First-principles data

Calculations on a nearest-neighbor Y_Ge–F_O pair in hexagonal GeO₂ (charge +1, spin 1/2, about C1 symmetry, nucleus: Ge with 4 O at 1.71 to 1.77 Å, 4.03 Å from the atom with the most spin) with HSE06 (remark: the isotropic part lacks core polarization) yield a ⁷³Ge isotropic HF parameter a of 0.85 MHz and a uniaxial part (A∥ − A_iso)/2 of the Ge-73 hyperfine tensor of -0.06 MHz.
With G0W0@ωB97X-D3(BJ)//ωB97X-D3(BJ), we obtain for gaseous AlCpH (name: (cyclopentadienyl)hydridoaluminium) (remark: not checked against measurements) a vertical ionization energy from occupied level 7 (counted from the HOMO, degenerate levels as one) of 14.2 eV, a vertical ionization energy from occupied level 8 (counted from the HOMO, degenerate levels as one) of 14.8 eV, a vertical ionization energy from occupied level 9 (counted from the HOMO, degenerate levels as one) of 18.0 eV, a vertical ionization energy from occupied level 10 (counted from the HOMO, degenerate levels as one) of 18.4 eV, a vertical ionization energy from occupied level 11 (counted from the HOMO, degenerate levels as one) of 23.0 eV and a vertical ionization energy from occupied level 12 (counted from the HOMO, degenerate levels as one) of 27.6 eV.